DFT results

ZrNiCu4 (F-43m) by DFT-HSE06 → bulk modulus 147 GPa
LiGaS2 (Cm) by DFT-PBEsol → bulk modulus 62 GPa
RuWNiCuAl4 (Fmm2) by DFT-PBEsol → bulk modulus 173 GPa
Ti3Pd2 (P4/mmm) by MACE-MPA-0 (machine-learned potential) → bulk modulus 149 GPa
Pt2CuAl (I4/mmm) by MACE-MPA-0 (machine-learned potential) → bulk modulus 197 GPa
MgZn4O5 (R3m) by MACE-MPA-0 (machine-learned potential) → bulk modulus 127 GPa
Li5CuSb2S8 (P1) by PET-OMAD-S (machine-learned potential) → bulk modulus 35 GPa
NbFeSe2 (P21/c) by rVV10 → bulk modulus 45 GPa
B8P2As2Bi3Sb (Pm) by PET-OMAD-S (machine-learned potential) → bulk modulus 111 GPa
PdFePt5 (Cm) by EAM (force field) → bulk modulus 271 GPa
MnBeTe2 (Cm) by DFT-r2SCAN (remark: not the ground state) → bulk modulus 49 GPa
ZnCo3Te4O12 (P-1) by DFT-r2SCAN (remark: not the ground state) → bulk modulus 97 GPa
TaAg3Pt (Cm) by DFT-r2SCAN → bulk modulus 154 GPa
Y6IrRhO14 (C2) by SevenNet-l3i5 (machine-learned potential) → bulk modulus 138 GPa
K2CuCoH6 (P-3m1) by SevenNet-l3i5 (machine-learned potential) → bulk modulus 25 GPa
Cs2AuCuSe2 (C2/m) by DFT-PBEsol → bulk modulus 16 GPa
BaCaZn (I4mm) by DFT (LDA) → bulk modulus 28 GPa
BaCu2P2 (I4/mmm) by DFT-PBEsol → bulk modulus 75 GPa
Ca3Hf2SnN6 (C2/m) by DFT-PBEsol → bulk modulus 170 GPa
Hf6PtTe2 (P-62m) by PET-OMat-S (machine-learned potential) → bulk modulus 114 GPa
Ti5Rh4Pd (P4/mmm) by DFT-PBEsol → bulk modulus 199 GPa
ZrAuGa (F-43m) by DFT-PBEsol → bulk modulus 131 GPa
CoNi2 (C2/c) by DFT-PBEsol → bulk modulus 235 GPa
CoAlCl6 (C2) by rVV10 → bulk modulus 27 GPa